ωB97M-V//r2SCAN+rVV10 gives the reaction O-SiH3* + NH3 → O-SiH2(NH2)* + H2 (co-reactant's ligand exchange; following O-H* + SiH3(NiPr2) → O-SiH3* + HNiPr2; the grafted Si is bonded to one O of the surface) on SiO2(101) surface (α-cristobalite) bearing 4.9 OH/nm² as single silanols (1.63 nm² slab cell) (remark: not checked against measurements) an adsorption energy before reaction (negative if bound) of -0.65 eV, a reaction energy (from the separated reactants to the separated products) of -0.85 eV, a reaction energy (from the separated reactants to the adsorbed products, before desorption) of -0.92 eV and a desorption energy of the gaseous product of 0.07 eV.
r2SCAN+rVV10 gives the reaction Si3H8(g) → Si3H7* + H* (dissociative adsorption) at the two atoms of one dimer (bare Si and bare Si) on otherwise H-covered Si(001)-2×1 (2.36 nm² cell) (remark: not checked against measurements) an adsorption energy before reaction (negative if bound) of -0.62 eV and a reaction energy (from the separated reactants to the product) of -2.66 eV.
rev-vdW-DF2//r2SCAN+rVV10 gives the etch step (*N)2SiF2 + H2O(g) → (*N)SiF2(OH) + *NH (H2O breaking the Si-N back bond; once the site has reacted with 1 HF; the site also has a dative bond to *NH2) on NH2/NH-terminated β-Si3N4(0001) (6.0 and 6.0 nm⁻², respectively) (lateral cell area of 1.50 nm²) (remark: not checked against measurements) an adsorption energy before reaction (negative if bound) of -0.54 eV and a reaction energy (from the separated reactants to the product) of -0.58 eV.
r2SCAN+rVV10 gives the reaction C2H4(g) → C2H4* (addition to dangling bonds; one C atom bonds to each site) at neighbouring atoms of two dimers in one row (bare Ge and bare Ge) on 2×1-reconstructed clean Si(001) (2.36 nm² slab cell) (remark: not checked against measurements) an adsorption energy before reaction (negative if bound) of -0.71 eV.
r2SCAN+rVV10 predicts that the reaction SiH2I2(g) → SiH2I* + I* (dissociative adsorption) at two bonded surface atoms (bare Ge and bare Ge) on H-terminated Ge(110) except at the reaction site (1.36 nm² slab cell) (remark: not checked against measurements) has an adsorption energy before reaction (negative if bound) of -0.57 eV and a reaction energy (from the separated reactants to the product) of -2.11 eV.
rev-vdW-DF2//r2SCAN+rVV10 gives the reaction O-Ta(NtBu)(NEt2)2* + H2O → O-Ta(NtBu)(NEt2)(OH)* + HNEt2 (co-reactant's ligand exchange; following O-H* + Ta(NtBu)(NEt2)3 → O-Ta(NtBu)(NEt2)2* + HNEt2; the grafted Ta is bonded to two O of the surface) on amorphous InGaZnO4 with 6.9 OH/nm² (1.16 nm² slab cell) (remark: not checked against measurements; one patch of a glass that a learned potential made; the reference surface relaxed to a lower form) an adsorption energy before reaction (negative if bound) of -0.90 eV, a reaction energy (from the separated reactants to the separated products) of -0.16 eV, a reaction energy (from the separated reactants to the separated products, at the best site found) of -0.25 eV, a reaction energy (from the separated reactants to the adsorbed products, before desorption) of -0.70 eV and a desorption energy of the gaseous product of 0.55 eV.